Q: What does r2SCAN give for S solute atom at the [001] symmetric tilt Σ5 (210) grain boundary in face-centred cubic Rh (preferred interstitial site, areal solute density 1/0.81 nm⁻²) (remark: this method missed its lab check)?
A: The ΔE_seg (bulk Rh substitutional reference, negative = exothermic segregation) is -1.81 eV.